First-principles data

SiBrCl2 adsorbed on Si-terminated TaSi2(10-12) was studied in rev-vdW-DF2 (remark: some starts fell apart, so it may be short-lived), where its net charge of the adsorbed species by Bader analysis equals -0.53 e, its work function shift on adsorption at 1 adsorbate per 1.53 nm² equals 0.24 eV and its ω_max of the adsorbate (harmonic) equals 480 cm-1.